DFT results

wurtzite AlN (P63mc), B on Al's site, in its lowest form at each charge
functional: HSE
remark: not checked against measurements
trap level E$_{t}$ − E$_{v}$ (0/+): 0.50 eV
pressure derivative of the (+1/0) level position above the valence-band maximum: -35 meV/GPa
pressure coefficient of the depth of the (+1/0) charge transition level below the conduction band edge: 78 meV/GPa

diamond-cubic Ge (Fd-3m), interstitial W
functional: r2SCAN with HSE06 band edges
remark: an unsure finite-size correction; a lower state may be missing; spin-orbit coupling matters here, and is left out; less sure for a partly filled d or f shell; this method missed its lab check
trap level E$_{t}$ − E$_{v}$ (0/+): 0.45 eV
trap depth E$_{c}$ − E$_{t}$ (0/+): 0.31 eV

monoclinic HfO2 (P21/c), Si on Hf's site next to interstitial H, in its lowest form at each charge
functional: r²SCAN
remark: not checked against measurements
trap level E$_{t}$ − E$_{v}$ (-/+): 2.65 eV
pressure derivative of the (+1/-1) level position above the valence-band maximum: 20 meV/GPa
pressure coefficient of the depth of the (+1/-1) charge transition level below the conduction band edge: -14 meV/GPa

in-plane S divacancy in free-standing puckered monolayer GeS
functional: r2SCAN+rVV10 + SOC
remark: the same atoms are lower as another defect; such values missed their lab check
trap level E$_{t}$ − E$_{v}$ (0/+): 0.51 eV
trap depth E$_{c}$ − E$_{t}$ (0/+): 1.45 eV
(+1/0) transition level referenced to vacuum: -4.83 eV
trap level E$_{t}$ − E$_{v}$ (-/0): 1.55 eV
trap depth E$_{c}$ − E$_{t}$ (-/0): 0.41 eV
(0/-1) transition level referenced to vacuum: -3.79 eV

diamond cubic Si (Fd-3m), interstitial Al, net spin 1 μB at charge +2 and 0 μB at charge +1
functional: DD-r2SCAN
trap level E$_{t}$ − E$_{v}$ (+/2+): 0.20 eV
trap depth E$_{c}$ − E$_{t}$ (+/2+): 0.94 eV
measured: Si (Fd-3m): defect level above the valence band = 0.17 eV (for Al, interstitial Al, double donor, second donor level (+/++)), defect level above the valence band = 0.17 eV (for Al, interstitial Al, tetrahedral site, double donor (+/++), approximate, DLTS and EPR)

excess Ba atom in non-crystalline SiO$_{2}$, energetically preferred site of each cell, arithmetic mean over cells
functional: PBEsol on r2SCAN geometries
remark: not checked against measurements; a learned potential made the glass; a charge between them is left out, as it didn't stay on the guest
trap level E$_{t}$ − E$_{v}$ (0/2+): 3.74 eV

beta-N$_{4}$Si$_{3}$ (P6$_{3}$/m), rhenium-on-silicon substitution, total magnetic moment 0 μB for q = -1 and 1 μB for q = -2, metastable configuration at q = -1
functional: HISS
remark: one charge is never the lowest (negative U); this method missed its lab check
trap level E$_{t}$ − E$_{v}$ (2-/-): 2.97 eV
trap depth E$_{c}$ − E$_{t}$ (2-/-): 3.66 eV

S_W in free-standing monolayer Janus 2H-WSSe
functional: r2SCAN+rVV10 + SOC
remark: such values missed their lab check
trap level E$_{t}$ − E$_{v}$ (0/+): -0.15 eV
trap depth E$_{c}$ − E$_{t}$ (0/+): 1.73 eV
(+1/0) transition level referenced to vacuum: -5.58 eV
trap level E$_{t}$ − E$_{v}$ (-/0): 1.11 eV
trap depth E$_{c}$ − E$_{t}$ (-/0): 0.47 eV
(0/-1) transition level referenced to vacuum: -4.31 eV

zinc blende GaP (F$\bar{4}$3m), chromium interstitial
functional: r2SCAN with HSE06 band edges
remark: a lower state may be missing; less sure for a partly filled d or f shell; a charge may not be stable
trap level E$_{t}$ − E$_{v}$ (+/2+): 0.12 eV
trap depth E$_{c}$ − E$_{t}$ (+/2+): 2.14 eV
trap level E$_{t}$ − E$_{v}$ (-/0): 2.25 eV
trap depth E$_{c}$ − E$_{t}$ (-/0): 0.01 eV

zircon-type O$_{4}$SiZr, tungsten interstitial
functional: r2SCAN with HSE06 band edges
remark: a lower state may be missing; spin-orbit coupling matters here, and is left out; less sure for a partly filled d or f shell; the host's gap may be too narrow
trap level E$_{t}$ − E$_{v}$ (+/2+): 4.09 eV
trap depth E$_{c}$ − E$_{t}$ (+/2+): 2.36 eV
trap level E$_{t}$ − E$_{v}$ (0/+): 4.99 eV
trap depth E$_{c}$ − E$_{t}$ (0/+): 1.46 eV

sellaite (F$_{2}$Mg), carbon interstitial
functional: DD-RSH-CAM
remark: a lower state may be missing; the guest may have taken a host atom's site; the host's gap may be too wide; this method missed its lab check
trap level E$_{t}$ − E$_{v}$ (3-/-): 12.07 eV
trap depth E$_{c}$ − E$_{t}$ (3-/-): 2.13 eV
trap level E$_{t}$ − E$_{v}$ (4-/3-): 13.29 eV
trap depth E$_{c}$ − E$_{t}$ (4-/3-): 0.91 eV

zinc blende InP (F$\bar{4}$3m), nitrogen interstitial
functional: r2SCAN+rVV10 with HSE06 band edges
remark: a lower state may be missing
trap level E$_{t}$ − E$_{v}$ (0/+): 0.50 eV
trap depth E$_{c}$ − E$_{t}$ (0/+): 0.91 eV

CN$_{4}$Si$_{2}$ (Aea2), arsenic-on-carbon substitution
functional: DD-RSH-CAM
remark: a lower state may be missing; the carriers may be the host's own; a charge may not be stable; this method missed its lab check
trap level E$_{t}$ − E$_{v}$ (0/+): 1.19 eV
trap depth E$_{c}$ − E$_{t}$ (0/+): 6.28 eV

quartz (O$_{2}$Si) (P3$_{2}$21), carbon interstitial, N↑ − N↓ equivalent to 1 μB at q = -1 and 0 μB at q = -2
functional: HSE
trap level E$_{t}$ − E$_{v}$ (2-/-): 6.88 eV
trap depth E$_{c}$ − E$_{t}$ (2-/-): 0.94 eV

substitutional N on the B site (N_B) in freestanding monolayer h-BN
functional: dielectric-dependent range-separated hybrid r2SCAN
remark: such values missed their lab check
trap level E$_{t}$ − E$_{v}$ (0/+): 2.51 eV
(+1/0) transition level referenced to vacuum: -5.34 eV
trap level E$_{t}$ − E$_{v}$ (-/0): 6.92 eV
(0/-1) transition level referenced to vacuum: -0.93 eV

MgO (Fm-3m), interstitial Ti
functional: HSE
remark: a lower state may be missing; the guest may have taken a host atom's site; less sure for a partly filled d or f shell; the host's gap may be too narrow; this method missed its lab check
trap level E$_{t}$ − E$_{v}$ (3+/4+): 1.83 eV
trap depth E$_{c}$ − E$_{t}$ (3+/4+): 4.71 eV